Computed values

r²SCAN+rVV10 predicts that NbMoTe4 (space group Amm2) (+0.8% uniaxial strain along [100]) has a D(E) averaged from about 0.2 eV below to about 0.2 eV above EF of 0.527 states/eV per atom, a ΔE vs. the undeformed cell of 0.517 meV/atom and a uniaxial stress (tension positive) of 0.823 GPa.
PBEsol gives Sr2Mo2NO5 (space group P4/mmm) a D(E) averaged from about 0.2 eV below to about 0.2 eV above EF of 0.235 states/eV per atom, a polycrystalline shear modulus in the Voigt-Reuss-Hill approximation of 104.3 GPa, an isotropic Young's modulus in the Voigt–Reuss–Hill (VRH) scheme of 267.3 GPa, an elastic stiffness constant C11 of 398.6 GPa, an elastic stiffness constant C12 of 117.8 GPa and an elastic stiffness constant C13 of 101.5 GPa.
N12-SX predicts that Hf2Zr2Al3 (space group P6/mmm) (+1% biaxial strain in the (0001) plane) has a D(E) averaged from about 0.2 eV below to about 0.2 eV above EF of 0.286 states/eV per atom.
r²SCAN+rVV10 gives Ru4Pd4Ni (space group I4/mmm, no. 139) a D(E) averaged from about 0.2 eV below to about 0.2 eV above EF of 1.427 states/eV per atom.
PBEsol gives Au3Pd7 (space group C2/m) a D(E) averaged from about 0.2 eV below to about 0.2 eV above EF of 1.286 states/eV per atom, a polycrystalline shear modulus in the Voigt-Reuss-Hill approximation of 50.02 GPa, an isotropic Young's modulus in the Voigt–Reuss–Hill (VRH) scheme of 138.3 GPa, a ν_VRH of 0.382, a polycrystalline longitudinal sound velocity of 4.244 km/s and a transverse elastic wave velocity in the polycrystal of 1.855 km/s.
SCAN predicts that Y2Ru3Cu (space group R-3m) has a D(E) averaged from about 0.2 eV below to about 0.2 eV above EF of 0.938 states/eV per atom.
MS2 predicts that Y2RuCo3 (space group R-3m, no. 166) has a D(E) averaged from about 0.2 eV below to about 0.2 eV above EF of 0.672 states/eV per atom, a spin polarisation near the Fermi level of 3.37 % and a maximum local spin moment of 1.364 μB.
PBEsol predicts that Ti2PtCuAl2 (space group P-6m2, no. 187) (-2.4% uniaxial strain along [1-100]) has a D(E) averaged from about 0.2 eV below to about 0.2 eV above EF of 0.862 states/eV per atom, a ΔE vs. the undeformed cell of 5.932 meV/atom and a uniaxial stress (tension positive) of -5.343 GPa.